BH3* → BH2* + H* on Cp-precovered Mo(110) (2.3 Cp/nm²), 1.75 nm² cell by RPBE//rev-vdW-DF2 (remark: the barrier may be too high, as the path starts above the reactants' lowest state; any barrier to entering the layer is left out) => transition-state level on the energy profile, with the gas-phase reactant as zero -1.87 eV
HCOOH* → CHOH* + O* on Cp-precovered Rh(111) (1.3 Cp/nm²), 1.57 nm² cell by RPBE//rev-vdW-DF2 (remark: any barrier to entering the layer is left out) => transition-state level on the energy profile, with the gas-phase reactant as zero 1.21 eV